DFT results

Calculations on LiCd2GaS4 (I-4) (+1.5% biaxial strain in the (001) plane) with PBEsol+D3(BJ) yield a me* of 0.21 m_0.